DFT results

Crystal & Space group & System & Method & Remark & Surface energy γ [J/m^2] \\
\hline
Pd$_5$Ge$_2$(1 1 0) & C2/c & - & r2SCAN meta-GGA & - & 1.3 \\
LiLa$_2$CuO$_2$Se$_2$(1 0 2) & P4/nmm & - & r2SCAN meta-GGA & - & 0.8 \\
ThZr$_2$(10$\bar{1}$1) & P6/mmm & - & r2SCAN meta-GGA & - & 1.5 \\
HfOSe(2 1 1) & P2$_1$3 & - & r2SCAN meta-GGA & - & 0.9 \\
Ta$_6$Co$_8$Be$_{15}$(1 1 1) & Fm$\bar{3}$m & non-spin-polarized & r2SCAN meta-GGA & - & 2.9 \\
PrSmAl$_2$O$_6$(01$\bar{1}$8) & R32 & - & r2SCAN meta-GGA & - & 1.7 \\
Rb2PdGeO4 & P-1 & (001) surface & r2SCAN meta-GGA & - & 0.6 \\
La$_4$Pd$_6$O$_{19}$(3 1 0) & I23 & - & r2SCAN meta-GGA & - & 1.4 \\
In$_2$GeTe$_6$(1 1 $\bar{1}$) & C2/c & - & r2SCAN+rVV10 & - & 0.2 \\
BaHfW$_2$O$_6$(2 1 1) & Amm2 & - & r2SCAN meta-GGA & may be polar & 1.4 \\
Ti$_2$Ir$_2$PtZn(3 1 0) & C2/m & - & DFT (PBEsol) & - & 2.1 \\
Ti$_3$Au$_2$C$_2$(0001) & R$\bar{3}$m & - & DFT (PBEsol) & - & 0.9 \\